HSE06 gives SrLaPt2Ge6 in Amm2, orthorhombic a computed energy gap of 0.0 eV.